Simulation summary

gas-phase dissociative ionization e⁻ + SnH3(NHtBu) → SnH3 + NHtBu⁺ (rearranged) + 2 e⁻ by PBE0-D3(BJ)//ωB97X-D3(BJ) (remark: not checked against measurements) => thermochemical threshold energy at 0 K 7.69 eV
the gas-phase dissociative electron attachment e⁻ + RhCp(CO)(SMe2) → RhCp(CO)⁻ + Me2S by B2GP-PLYP-D3(BJ)//ωB97X-D3(BJ) (remark: not checked against measurements) => thermochemical threshold energy at 0 K 0.34 eV
dissociative (e,2e) reaction of gas-phase CHF2CHF2 leading to neutral CHF2CF2 and the H⁺ ion, parent molecule: 1,1,2,2-tetrafluoroethane by r²SCAN-D4//ωB97X-D3(BJ) => thermochemical threshold energy at 0 K 17.74 eV
the gas-phase dissociative electron attachment e⁻ + C2F3Br → CFBrCF⁻ + F, parent molecule: bromotrifluoroethylene by ωB97M-V//ωB97X-D3(BJ) (remark: not checked against measurements) => thermochemical threshold energy at 0 K 2.83 eV
dissociative electron attachment to gas-phase BH2(NCO) forming NCO⁻ and BH2 by B2GP-PLYP-D3(BJ)//ωB97X-D3(BJ) (remark: not checked against measurements) => thermochemical threshold energy at 0 K 2.36 eV
gas-phase ion-pair formation e⁻ + SiBr(NMe2) → SiBr⁺ + NMe2⁻ + e⁻ by CCSD(T)//ωB97X-D3(BJ) (remark: not checked against measurements) => thermochemical threshold energy at 0 K 10.80 eV
gas-phase dissociative electron attachment e⁻ + SiHMe(OEt)2 → SiH(OEt)2⁻ + CH3 by ωB97M-V//ωB97X-D3(BJ) (remark: not checked against measurements) => thermochemical threshold energy at 0 K 2.71 eV
e + Pd(OAc)2 → OAc + Pd(OAc)+ + 2e (dissociative ionization, gas phase) by B2GP-PLYP-D3(BJ)//ωB97X-D3(BJ) (remark: not checked against measurements) => thermochemical threshold energy at 0 K 11.95 eV